compound & space group & system & expt. & functional & remark & surface formation energy [J m⁻²] \\
\hline
intermetallic Pt6Ag5 (100) & C2/m, no. 12 & slab thickness = 14.7 Å & - & r2SCAN meta-GGA & - & 1.80 \\
intermetallic Au3Cu2 (110) & I4/mmm, no. 139 & slab thickness = 6.0 Å & Cu0.4Au0.6 (alloy): mean surface energy = 0.91 J/m² (1123 K) & WC & doubtful: it includes the strain energy of another functional's geometry & 1.66 \\
Pt2CuIn4 & R-3m & (10-11) surface, 11.0 Å film & - & DFT (PBEsol) & - & 0.85 \\
intermetallic Cu6InSn (11-20) & P-6m2, no. 187 & slab thickness = 5.4 Å & - & HSE06 hybrid DFT & doubtful: it includes the strain energy of another functional's geometry & 1.02 \\
ordered W0.5Mo0.5Ge2 (110) & P4/mmm, no. 123 & slab thickness = 4.7 Å & - & vdW-DF3-opt1 & doubtful: it includes the strain energy of another functional's geometry & 1.78 \\
CsSbF4 & C2 & (100) surface, 15.1 Å film & - & SevenNet-0+D3(BJ) (machine-learned potential) & - & 0.21 \\
intermetallic Rh3Ga (311) & Pm-3m, no. 221 & slab thickness = 11.4 Å & - & AM05 & doubtful: it includes the strain energy of another functional's geometry & 2.26 \\
Bi3Te2Se2 & C2/m & (110) surface, 4.2 Å film & - & HSE06 hybrid DFT & doubtful: it includes the strain energy of another functional's geometry & 0.23 \\
lithium hexafluorostannate (001) & P4_2/mnm, no. 136 & slab thickness = 18.4 Å & - & LAK & doubtful: it includes the strain energy of another functional's geometry & 0.37 \\
Mn4CuO8 (manganese copper oxide) & C2/m, no. 12 & (100) surface, slab thickness = 3.8 Å & - & DFT (PBEsol) & - & 1.21 \\
Ca3Ir2B & C2/c & (100) surface, 9.0 Å film & - & DFT (PBEsol) & - & 1.17 \\
IrCo2Al4 & R-3m & (0001) surface, 19.4 Å film & - & HSE06 hybrid DFT & doubtful: it includes the strain energy of another functional's geometry & 1.93 \\
KTlCl4 (potassium thallium chloride) & I4_1/a, no. 88 & (001) surface, slab thickness = 3.8 Å & - & HSE06 hybrid DFT & - & 0.06 \\
intermetallic NbRh2Al (110) & P4/mmm, no. 123 & slab thickness = 4.1 Å & - & PET-OMat-S (machine-learned potential) & - & 2.22 \\
CsAuTe (cesium gold telluride) & Pmma, no. 51 & (001) surface, slab thickness = 14.5 Å & - & r2SCAN meta-GGA & - & 0.10 \\
Zn2NI (100) & Pnma, no. 62 & slab thickness = 9.5 Å & - & PET-OMat-S (machine-learned potential) & - & 0.46 \\